Simulation summary

Calculations on hexagonal close-packed titanium ([1-100] axis strained by +1.5%, remaining dimensions unchanged) with PBE yield a softest optical mode frequency at q = 0 (negative if unstable) of 133.4 cm^-1.
With PBEsol, we obtain for FePtPd2 in Fm-3m a volumetric mass density of 13.37 g/cm³, an average nearest-neighbor distance of 2.654 angstrom, a lattice parameter a of 6.130 angstrom and an avg. NN distance at the Pt site (8 neighbors) of 2.654 angstrom.
Calculations on SnWO5 in Pm with HSE06 yield a calculated lowest direct band-gap energy E_dir of 2.336 eV.
With PBEsol, we obtain for LaY5Ta2O14 in C2/m a formation energy from the elements of -3.52 eV/atom.
With r2SCAN, we obtain for ordered Ta0.5Nb0.5As in Imm2 (+0.8% (100) biaxial strain) a mean atomic volume of 17.6 Å³/atom.
Calculations on Co3PdCu2 in P3m1 with PBEsol yield a net magnetization of 0.90 Bohr magnetons per atom.
Calculations on ScIn2GaN4 in P3m1 (pressure: 2.5 GPa) with PBE yield a mean atomic volume of 14.4 Å³/atom.
Calculations on bcc iron in Im-3m with PBE yield a bulk modulus K of 190 GPa. When it is measured, the bulk modulus is 168.3 GPa (bcc).